Calculated properties

r²SCAN predicts that HfCuSn (space group P63mc, no. 186) has a net moment of 0.00 μB per atom. r²SCAN predicts that the (0001) surface of K3GaO3 (space group P63/m) has an ionization potential of 4.46 eV.